Q: What does PBEsol give for MnAuNiIn [P4/nmm]?
A: The density is 11.41 g/cm³ and the mean distance to the nearest neighbour is 2.667 Å.

Task: estimate the PBE+D3(BJ) result for B2NP [Cmm2].
Answer: mean electron mass 0.43 m_e

Q: What does PBE give for Pd5CoSi2Ge [Amm2] (remark: doubtful: it includes the strain energy of another functional's geometry)?
A: The energy of formation is -0.47 eV/atom.

Task: estimate the BLYP result for ordered Mg0.5Zn0.5O [R-3m] (under biaxial strain of -4.5% in the (0001) plane).
Answer: energy relative to the unstrained cell 48.90 meV/atom and mean in-plane stress, positive in tension -17.97 GPa

Q: What does MACE-MPA-0 (machine-learned potential) give for Ta5NbN3 [Cm] ((001)-plane biaxial strain: +2%, cell clamped out of plane)?
A: The energy relative to the unstrained cell is 20.92 meV/atom and the mean in-plane stress, positive in tension is 11.74 GPa.

Q: What does SevenNet-0 (machine-learned potential) give for SiAl5 [C2/m]?
A: The energy of formation is 0.06 eV/atom.

Q: What does PBE give for La2MnAlO6 [P4/mmm] (8 GPa)?
A: The change in volume is -3.916 %.

Task: estimate the PBEsol result for Ag3Cu3Sn2 [Pmm2] (-1.5% biaxial strain in the (100) plane) (remark: doubtful).
Answer: energy relative to the unstrained cell 3.058 meV/atom

Q: What does rev-vdW-DF2 give for AlB3N3P [Imm2]?
A: The lattice constant a is 5.706 Å, the lattice constant b is 6.450 Å, the lattice constant c is 4.972 Å, the density is 2.403 g/cm³ and the mean distance to the nearest neighbour is 1.553 Å.

Q: What does PBE0 give for MoSeTe [P3m1] (P3m1 atomic arrangement with 7% mixed pairs) (remark: doubtful: it includes the strain energy of another functional's geometry)?
A: The energy relative to the P-6m2 order is -2.392 meV/atom.

Q: What does CHGNet 0.3.0+D3(BJ) (machine-learned potential) give for InSe [R3m] (under biaxial strain of +1.5% in the (0001) plane) (remark: without LO-TO splitting)?
A: The top optical phonon is 170 cm-1.
Experiment gives unstrained InSe (γ (3R), R3m) a highest zone-centre phonon of 225 cm⁻¹ (single crystal, A1 nonpolar mode, Raman scattering).

Task: estimate the AM05 result for ordered Ta2.5Nb2.5Si3 [I-4].
Answer: theoretical band gap 0.00 eV

Q: What does PBE give for ordered In0.5Ga0.5As [R-3m] (cell parameters taken from InGaSb2)?
A: The density of states within about 0.2 eV of the Fermi level is 0.760 states/eV per atom.

Q: What does PET-MAD-S 1.6 (machine-learned potential) give for ordered Hf0.5Ti0.5NiSn [Pmn2_1] (under biaxial strain of +1.5% in the (100) plane) (remark: without LO-TO splitting)?
A: The top optical phonon is 249 cm-1.

Task: estimate the PBEsol result for TaCuAl10 [R-3] (-2% strain applied along the [0001] axis).
Answer: volume 15.6 Å³/atom

Task: estimate the r²SCAN result for LiFeP [P4/nmm].
Answer: theoretical band gap 0.00 eV